Computed values

monoclinic zirconium oxide, O_i-Cl_O pair, charge -2, spin 1/2, on the O site with 3 Zr at a mean 2.09 Å, about C1 symmetry, nucleus: Zr with 6 O at 2.11 to 2.28 Å and 1 Cl at 2.48 Å, with the most spin
functional: DD-PBE0 on HSE06 geometries
remark: not checked against measurements
quadrupolar coupling constant of ⁹¹Zr: -27.4 MHz